Computed values

| crystal | case | theory | remark | static permittivity perpendicular to c (at fixed strain) | static permittivity along c (at fixed strain) |
|---|---|---|---|---|---|
| wurtzite Ga0.75Sc0.25N with Y on 16.7% of the cation sites | stress-free, one quasi-random Ga28Sc12Y8N48 cell | r²SCAN | not checked against measurements | 11.53 | 15.51 |
| wz-GaN with a cation-site Gd concentration of 33.3% | (0001) film at +2% biaxial strain, one quasi-random Ga32Gd16N48 cell | DFT-LDA | not checked against measurements | 12.73 | 16.77 |
| wurtzite AlN with 8.33% Zn and 8.33% Ti on the cation sublattice | (0001) film at 0% biaxial strain, one quasi-random Al40Zn4Ti4N48 cell | r2SCAN+rVV10 | not checked against measurements | 8.75 | 11.44 |
| wz-AlN with a cation-site Y concentration of 16.7% | (0001) film at -2% biaxial strain, one quasi-random Al40Y8N48 cell | DFT-LDA | not checked against measurements | 9.36 | 11.18 |
| wz-AlN with Zr and compensating vacancies on 12.5% and 4.17% of the cation lattice sites, respectively | stress-free, one quasi-random Al40Zr6N48 cell | GGA-PBEsol | - | 9.44 | 14.37 |
| wurtzite AlN with 12.5% Sr and 12.5% Sn on the cation sublattice | stress-free, one quasi-random Al36Sr6Sn6N48 cell | DFT-LDA | - | 10.09 | 11.21 |
| wurtzite GaN with 8.33% Mg and 8.33% Zr on the cation sublattice | (0001) film at +2% biaxial strain, one quasi-random Ga40Mg4Zr4N48 cell | r²SCAN | not checked against measurements | 10.84 | 13.02 |
| wurtzite AlN with 8.33% Li and 16.7% Hf on the cation sublattice | stress-free, one quasi-random Al36Hf8Li4N48 cell | HSE | - | 9.07 | 11.80 |
| wurtzite ZnO with 8.33% Na and 8.33% In on the cation sublattice | stress-free, one quasi-random Zn40Na4In4O48 cell | DFT-LDA | not checked against measurements; the gap is narrow, which makes responses unsure | 10.06 | 10.94 |
| wz-GaN with a cation-site B concentration of 16.7% | (0001) film at -2% biaxial strain, one quasi-random Ga40B8N48 cell | r²SCAN | not checked against measurements | 9.32 | 11.47 |
| wz-GaN with a cation-site La concentration of 8.33% | stress-free, one quasi-random Ga44La4N48 cell | GGA-PBEsol | not checked against measurements | 11.77 | 13.23 |
| wz-Al0.67Sc0.33N with a cation-site Ga concentration of 8.33% | (0001) film at -3% biaxial strain, one quasi-random Al28Sc16Ga4N48 cell | r2SCAN+rVV10 | not checked against measurements | 9.34 | 11.25 |
| wurtzite GaN with 12.5% Li and 12.5% P on the cation sublattice | stress-free, one quasi-random Ga36Li6P6N48 cell | GGA-PBEsol | not checked against measurements | 11.32 | 13.83 |
| wz-Al0.75Sc0.25N with a cation-site Y concentration of 16.7% | (0001) film at +2% biaxial strain, one quasi-random Al28Sc12Y8N48 cell | r²SCAN | not checked against measurements | 10.74 | 16.00 |
| wurtzite GaN with 4.17% Ca and 2.08% Ta on the cation sublattice | stress-free, one quasi-random Ga45Ca2TaN48 cell | HSE | not checked against measurements | 9.63 | 10.81 |
| wurtzite GaN with Zn on 8.33% of the cation sites and O on 8.33% of the anion sites | stress-free, one quasi-random Ga44Zn4N44O4 cell | DFT-LDA | not checked against measurements | 9.84 | 10.86 |